First-principles data

| Compound | System | Theory | Result |
|---|---|---|---|
| polar orthorhombic (Pca21) HfO2 with Nd on 6.25% of the cation sites and compensating vacancies on 1.56% of the O sites | (001) film at -2% biaxial strain, one quasi-random Hf30Nd2O63 cell | r2SCAN+rVV10 | Born effective charge Z* of Nd (average) 4.19 e; Born effective charge Z* of Hf (average) 5.18 e; Born effective charge Z* of O (average) -2.60 e |
| Nd-doped tetragonal (P42/nmc) ZrO2 with Nd on 12.5% of cation sites and compensating vacancies on 3.12% of O sites | σ = 0, single SQS configuration, Zr28Nd4O62 | r2SCAN+rVV10 | Born effective charge Z* of Nd (average) 4.17 e; Born effective charge Z* of Zr (average) 5.40 e; Born effective charge Z* of O (average) -2.71 e |